Calculated properties

compound, space group, system, theory, result
AgTe5 (silver telluride), Cmcm, -, "a search for other structures (r2SCAN, from learned potentials' guesses)", relative energy of the lowest competing CSP structure (this crystal = 0) -19 meV/atom
NiRu3As6P2, P2/m, -, r²SCAN, D_calc 7.51 g/cc; E_compound − E_competing phases 38 meV/atom; cohesive energy (E_coh) 4.38 eV/atom; DOS(E_F) 0.39 per eV per atom
Ni2CrO2(BO3), Pbam, (201) surface, r2SCAN+U, γ_surf 1.37 J/m²
Cu2AlBS4, I-4, -, r²SCAN, shear elastic modulus 50 GPa; Young's modulus E 129 GPa